With G0W0@ωB97X-D3(BJ)//ωB97X-D3(BJ), we obtain for gaseous InH3 (name: indium trihydride) (remark: not checked against measurements) a binding energy of occupied level 2 counted down from the HOMO, degenerate levels counted once of 14.7 eV and a binding energy of occupied level 3 counted down from the HOMO, degenerate levels counted once of 24.8 eV. Calculations on the reaction Ga* + 3 F* + 3 iPrOH(g) → Ga vacancy + Ga(OiPr)3(g) + 3 HF(g) at a top Ga atom (originally bonded to 5 F) on GaF$_{3}$(01$\bar{1}$2) slab at its fivefold-coordinated site (2.01 nm² slab cell) with r2SCAN+rVV10 (remark: this method missed its lab check on which materials etch) yield an overall energy of reaction per atom etched of 5.42 eV. With CCSD(T) with measured sublimation enthalpies and rev-vdW-DF2's formation energy of the solid, we obtain for the reaction Cu(P(CH3)3)(acac)(g) + 3 Al(C2H5)3(g) → CuAl2(s) + Al(C2H5)2(acac)(g) + P(CH3)3(g) + 7 C2H4(g) + 7/2 H2(g) (acac: acetylacetonate) a change in enthalpy on reaction, ΔH, at 298 K of 2.67 eV. With r²SCAN, we obtain for the complex formed by carbon incorporated on the silicon sublattice and carbon incorporated on the oxygen sublattice in α-quartz SiO$_{2}$ in P3$_{2}$21, #154 (lowest-energy configuration for each charge state) (remark: not checked against measurements) a (+/0) thermodynamic transition level above the valence band edge of 2.64 eV. With ωB97M-V/C-PCM//B3LYP-D4, we obtain for H$_{3}$PO$_{4}$-induced splitting of Hf(OH)$_{3}$-OHf(OH)$_{3}$ (HfO$_{2}$ model cluster) at its Hf–O bond under aqueous conditions (plus 3 explicit H2O, etchant conc. 1 M, route beginning with attachment of the incoming group to the metal) (remark: this method missed its lab check; includes the metal's uptake of water; the metal may hold too few waters; forms with a further bridge, which can be much lower, were left out) a Gibbs energy change ΔG for forming the prereaction complex from the separated reactants at 25 °C of -132.0 kJ mol⁻¹, a relative Gibbs energy of TS1 (Hf-O formation, 25 °C, separated reactants taken as zero) of -116.0 kJ mol⁻¹, a relative Gibbs energy ΔG of the intermediate (bond uncleaved, incoming non-water group bound to the metal, 25 °C, separated reactants as zero) of -189.8 kJ mol⁻¹, a free energy of the second transition state (Hf–O bond breaking) relative to the isolated reactants at 25 °C of -143.5 kJ mol⁻¹ and a relative Gibbs energy of the post-reaction complex (25 °C, separated reactants as zero) of -139.9 kJ mol⁻¹. With rev-vdW-DF2, we obtain for an ordered monolayer of the thiol C6H5F9S (R-SH → RS* + H*, R = 1H,1H,2H,2H-perfluorohexyl, H* on a surface anion) on clean GaN(10$\bar{1}$0) surface (molecules packed at 2.43 per nm², 2 to a cell) (remark: this kind of calculation missed its lab check; such changes were mostly too negative) a Φ$_{coated}$ − Φ$_{uncoated}$ (step in E$_{vac}$ at zero band bending) of -0.05 eV. With rev-vdW-DF2//r2SCAN+rVV10, we obtain for the reaction N-H* + TiBr4 → N-TiBr3* + HBr (first ligand exchange) on TiN(111) where the next N layer is entirely NH (in-plane supercell area 0.93 nm²) (remark: r2SCAN+rVV10 missed its lab check on barriers; a higher saddle may lie on the way; a lower path may exist) a surface reaction barrier from the adsorbed reactant, E$_{act}$ of 1.02 eV, a transition-state energy relative to the separated reactants of 0.07 eV and a reverse reaction barrier measured from an intermediate of 1.04 eV. Calculations on the gas-phase reaction In(NMe2)3 + H2O → In(NMe2)2(OH) + HNMe2 with transition-state theory on ωB97M-V//PBE0-D3(BJ) (remark: not checked against measurements; the saddle lies below the separated products; the reactants first form a complex; the barrier from the reactants' complex may be much higher; at the collision or kT/h limit) yield a log10(k$_{obs}$/s⁻¹) under pseudo-first-order conditions, 100 Pa co-reactant, 200 °C of 7.0.